Calculated properties

formula	case	method	remark	kB T² d ln k_des/dT for molecular desorption at 250 °C [eV]	log10 of the molecular desorption rate constant in s⁻¹ at 150 °C	log10 of the molecular desorption rate constant in s⁻¹ at 250 °C	log10 of the molecular desorption rate constant in s⁻¹ at 350 °C
amorphous Al2O3 surface bearing 7.2 OH groups per nm²	Mo(CO)6 adsorbed on a full inhibitor layer of benzotriazole (bound by benzotriazole + OH* → C6H4N3* + H2O; 3.6 per nm²), supercell area of 1.11 nm²	transition-state theory on optB88-vdW//r²SCAN+rVV10	not checked against measurements; one patch of a glass that a learned potential made; the slab has a lower form; with estimated vibrations	0.64	8.7	10.2	11.2